Computed values

CsGaSe₂ in C2/c, monoclinic by PBEsol → mh* (harmonic average over directions) 1.251 m₀, Hill shear modulus 6.88 GPa, VRH Young's modulus 17.66 GPa, Poisson's ratio (Voigt–Reuss–Hill average) 0.283, longitudinal sound speed in the polycrystalline material 2.249 km s⁻¹
Cu₂C₄N₂H₄IBr in P1, triclinic by BEEF-vdW (remark: doubtful) → mh* (harmonic average over directions) 1.487 m₀
Rb₂BiSbO₄ in C2, monoclinic by MS0 → mh* (harmonic average over directions) 2.303 m₀
Ga₂AsPS₆Se₂ in P1, triclinic by r2SCAN+D3(BJ) → mh* (harmonic average over directions) 0.878 m₀
Ga5P3As2 in Imm2 by LDA → mh* (harmonic average over directions) 0.163 m₀
CsRbTe in P4₂/mmc, tetragonal by rSCAN → mh* (harmonic average over directions) 1.992 m₀, total-energy difference E − E_P4/nmm 9.32 meV/atom
Ca3SeSiC2 in Cmmm by HISS → mh* (harmonic average over directions) 0.784 m₀, highest Γ-point phonon frequency of the simulation cell 1176 cm-1
CsRbKBi in F-43m by LDA (VWN) (remark: doubtful: the gap is so narrow that the bands may be inverted) → mh* (harmonic average over directions) 0.652 m₀